Within AM05, Cs substituting for K (CsK) (next to 4 Bi, 1 K and 6 Na) in K3Na3Bi2 [P3m1] (1 in 12) (remark: doubtful: it includes the strain energy of another functional's geometry) is found to have a ΔE_sub of 0.27 eV.

Within PBEsol, a neutral vacant Sr site (VSr) in SrZn4Ge3 [P4/mmm] (32-atom cell, from the pure elements) is found to have an E_form of 2.82 eV.

Within r2SCAN+D3(BJ), the Lu2ZrO5 (001) surface [Cmcm] (10.7 Å film) is found to have a γ_surf of 1.67 J/m².

Within HSE06, the HgZn2Te3 (010) surface [Cc] (13.2 Å film) is found to have an ionization potential (IP) of 5.56 eV.